DFT results

Zn3Cd3B2P2O14 in P1; r2SCAN; enthalpy of mixing ΔH_mix from the Cm end members Zn₃BPO₇ and Cd₃BPO₇ 0.080 meV/atom